We ran HSE06 ΔSCF on r2SCAN+rVV10 geometries on a surface N atom (bonded to 3 Si, and to Ru of the adsorbate; 1.1 Å below the adsorbate-free surface's top heavy atom) beside the adsorbed product of the step N-H* + Ru(EtCp)2 → N-Ru(EtCp)* + EtCpH on (0001) surface of β-Si3N4 with NH2 and NH coverages of 6.0 and 6.0 nm⁻² (at a coverage of 0.67/nm²) (remark: its lab check passed, but had no case like this; the product may have lower forms) and found that its N 1s binding energy (referenced to the vacuum level of the adsorbate-free surface, calibrated to one measured line) is 400.99 eV and its nitrogen 1s core-electron binding energy shift (ΔCEBE) from the same level in the substrate is 0.55 eV.
We ran r2SCAN ΔSCF on r2SCAN+rVV10 geometries on an N atom (in C4H14N3Sn; bonded to 2 H and Sn; accepting an H bond from O) of the adsorbed product of the step O-Sn(NMe2)3* + NH3 → O-Sn(NH2)(NMe2)2* + HNMe2 (earlier: Sn(NMe2)4 binds at O-H and loses NMe2 as HNMe2) on hydroxylated α-cristobalite SiO2(101) (single silanols, 4.9 OH/nm²) (at a coverage of 0.61/nm²) (remark: its lab check passed, but had no case like this; the product may have lower forms) and found that its N 1s binding energy (referenced to the vacuum level of the adsorbate-free surface, calibrated to one measured line) is 404.71 eV.